First-principles data

an intermediate of the gas-phase addition OsO4 + BCl3 → OsO3(BCl2O)Cl, singlet, with both the old and the new bonds by ωB97X-D3(BJ) -> B-Cl bond length (bond that breaks during the reaction) 1.91 Å, MBO(B–Cl) for the bond broken during the reaction 0.91, osmium–chlorine distance for the bond that the reaction forms 2.72 Å, bond order (Mayer) of the Os–Cl bond formed on going from reactants to products 0.34, boron–oxygen distance for the bond that the reaction forms 1.55 Å, bond order (Mayer) of the B–O bond formed on going from reactants to products 0.74
hydroxylated monoclinic ZrO2(-111) surface (4.5 bridging OH/nm²), surface Zr atom (bonded to 6 O; 1.3 Å below the adsorbate-free surface's top heavy atom) beside intact adsorbed AlMe2Cl, adsorbate coverage of 0.75 per nm² by PBEsol ΔSCF on r²SCAN+rVV10 geometries (remark: its lab check passed, but had no case like this; partly dissociated, with a bond stretched by over 18%; a bond of the surface opens; less sure for a transition metal in a compound) -> ΔBE(Zr 3d5/2) vs. the substrate peak 0.40 eV
non-crystalline SiCN hydrogenated to 21 at.% H (cell formula Si46N32C26H28), reaction Si-H + HCl → Si-Cl + H2 of one molecule with one Si-H bond, at one 1.49 Å bond picked for a low transition state and for a low product, with the attacked Si bonded to 1 H, 2 N and 1 C, and the leaving H to 1 Si by transition-state theory on r²SCAN+rVV10 (remark: not checked against measurements; the glass is a bond-switching model; this glass's gap and easiest reactions may be those of defects; may be several orders of magnitude too high; no tunnelling or back reaction) -> log10 of the reaction rate constant k in s⁻¹ at 25 °C, starting from the molecular precursor state beside the bond -4.4, reaction rate per bond at 25 °C in equilibrium with a gas reservoir at 1 bar (log10 of the value in s⁻¹) -7.8
vacant Si site on the (10-11) surface of R-3m-phase CaSi2 with mixed Ca/Si termination, bulk-terminated, minimum-surface-energy termination by PBEsol (remark: the same calculation in r2SCAN missed its lab check on pure metals' adatoms; a lower path may exist; may depend on the cell's size; may not be converged with the cell's size; this ideal face wouldn't be stable in equilibrium) -> migration energy barrier transverse to [010] 2.87 eV, E_f + E_m, diffusion ⊥ [010], stoichiometric, 300 °C 3.26 eV
near-interface V_Ga for SiO2 on polar-face GaN, 3.3-Å depth in GaN relative to interface 1, (0001) (Ga-polar) GaN face adjoining SiO2, bonded to 4 N atoms by HISS (remark: one site in one model; the defect moves or rebonds away from this site; not converged with the cell's size; the same calculation in HSE06 missed its lab check) -> thermodynamic charge transition level ε(+4/+3) referenced to the GaN valence band maximum 0.20 eV
HfZrO4 (hafnium zirconate) [Pc, No. 7], N_i, M_tot = 0 μ_B at q = +1, M_tot = 1 μ_B at q = 0 by HISS (remark: a lower electronic state was found; one vibration describes it poorly; the carrier changes its orbital on the way; from an extrapolated curve; such barriers missed their lab check, and real ones can be far lower) -> classical thermal barrier for electron capture from the 1D configuration-coordinate model, starting charge state +1 0.08 eV
one Cd atom on defect-free freestanding single-layer 1T-SnS2 by rev-vdW-DF2 on r²SCAN+rVV10 geometries (remark: the same calculation in r2SCAN+rVV10 missed its lab check; may not be converged; a lower state that displaces an atom of the sheet isn't counted) -> binding energy at the most stable site, relative to the free atom (positive = bound) 0.05 eV
non-crystalline In–Ga–Zn oxide with [In]:[Ga]:[Zn] = 2:3:1, O atom (bonded to 3 Ga; 2.48 Å from the defect) at an O vacancy (charge 0; the missing O was bonded to 2 In and 1 Ga; nearest metals Ga at 1.5 Å, In at 2.4 Å, In at 2.5 Å, Zn at 2.9 Å and Ga at 2.9 Å) by LAK on r²SCAN geometries (remark: such values missed their lab check; a learned potential made the glass) -> ¹⁷O quadrupolar coupling constant C_Q 5.71 MHz
CHCHCHCHC(ads) → CHCHCHC(ads) + CH(ads) on Pt(111) by RPBE//rev-vdW-DF2 -> intrinsic activation energy of the surface step, from the adsorbed reactant 1.20 eV
In-Ga-O in the amorphous phase (In:Ga at. ratio 1:2), Ga atom (bonded to 5 O; 3.81 Å from the defect) at an O vacancy (charge +2; the missing O was bonded to 3 Ga; nearest metals Ga at 1.8 Å, Ga at 2.1 Å, Ga at 2.8 Å, In at 3.1 Å and Ga at 3.5 Å) by r2SCAN (remark: such values missed their lab check; a learned potential made the glass) -> ⁷¹Ga QCC (C_Q) -10.1 MHz, electric-field-gradient (EFG) asymmetry η 0.85
zinc-blende GaAs [F-43m], Ga on As's site next to Zn on Ga's site, charge 0, spin 1/2, about Cs symmetry, nucleus: As with 4 Ga at 2.46 to 2.48 Å, 3.77 Å from the atom with the most spin, mean of 2 alike by PBEsol on HSE06 geometries (remark: probably depends on the cell's size) -> C_Q(⁷⁵As) 20.3 MHz, local spin population from Voronoi analysis 0.026 electrons
zircon-type ZrSiO4, P_Si–F_O, charge +1, spin 1/2, about Cs symmetry, nucleus: O with 1 Si at 1.65 Å and 2 Zr at 2.18 to 2.25 Å, 2.57 Å from the atom with the most spin by HSE06 (remark: this charge is never the stable one) -> Fermi contact hyperfine coupling a_iso of ¹⁷O -35.6 MHz, ¹⁷O dipolar hyperfine coupling T (A∥ = a_iso + 2T) -9.95 MHz, eQV_zz/h at the ¹⁷O nucleus 3.09 MHz, EFG asymmetry (V_xx − V_yy)/V_zz 0.87, local spin population from Voronoi analysis 0.066 electrons, atomic s spin population ρ_s (PAW sphere) 0.004 electrons
bare (111) surface of cubic bixbyite In2O3, surface In atom (bonded to 5 O, and to F of the adsorbate; 0.8 Å below the adsorbate-free surface's top heavy atom; one of 2 alike) beside reacted XeF2 (split into FXe (on O) and F (on In)), adsorbate coverage of 0.56 per nm² by r²SCAN on r²SCAN+rVV10 geometries (remark: other products may be lower) -> ground-state Bader charge of In 1.96 e, final-state Bader charge of In, including the core-hole charge 2.40 e, CLS_max − CLS_min for In 3d5/2 over like atoms (initial state) 0.33 eV
adsorbed F2 on rutile TiO2(110) after chlorination to 2.6 terminal plus 2.6 bridging Cl per nm², molecular adsorption, coverage 0.87 nm⁻² by HSE06-D3//r²SCAN+rVV10 (remark: not checked against measurements; depends on the slab's thickness; at best metastable, as a reacted form is lower in r2SCAN+rVV10) -> adsorption energy E_ads (negative = exothermic) -0.06 eV
non-crystalline In–Ga–Zn oxide with [In]:[Ga]:[Zn] = 1:2:1, O atom (neighbours Zn at 1.94 Å (which has 4 O), Ga at 1.99 Å (4 O), In at 2.10 Å (4 O), Zn at 2.11 Å (5 O); 2.41 Å from the defect) at an O vacancy (charge +2; the missing O was bonded to 1 In, 1 Ga and 1 Zn; nearest metals Zn at 2.5 Å, In at 2.8 Å, Ga at 2.9 Å, Ga at 3.2 Å and Zn at 3.3 Å) by r²SCAN ΔSCF (remark: not checked against measurements; a learned potential made the glass; without the cell's charged background, about 0.2 eV higher per unit of positive charge) -> O 1s core-level binding energy shift relative to the O average in the defect-free film 0.50 eV
INT2 for Ti–O cleavage by H3PO4 in the TiO2 cluster model Ti(OH)3-OTi(OH)3 in aqueous solution, no further explicit waters, etchant at 1 mol/L, a path on which the metal first binds the new group; at this point: with the bond whole and a new group other than water on the metal by ωB97M-V/SMD//B3LYP-D4 -> WBI(Ti–O_leaving) 0.94, charge of the central Ti in Knizia's intrinsic atomic orbital scheme 1.47 e, IAO atomic charge on the departing O atom -0.69 e